Computed values

| Formula | Space group | System | Theory | Result |
|---|---|---|---|---|
| BaCaMn4Sb4 | Pm | - | DFT-HSE06 | density of states within about 0.2 eV of the Fermi level 0.412 states/eV per atom; spin polarisation near the Fermi level -9.19 %; largest spin moment on one atom 4.091 μB |
| TaNbIr | Fmmm | - | rev-vdW-DF2 | density of states within about 0.2 eV of the Fermi level 0.858 states/eV per atom |
| Hf2Nb2WC5 | #160 | (0001) biaxial strain, ε = -0.8% | vdW-DF-cx | density of states within about 0.2 eV of the Fermi level 0.268 states/eV per atom |
| Pt2Li3 | #139 | - | OFR2 | density of states within about 0.2 eV of the Fermi level 0.376 states/eV per atom |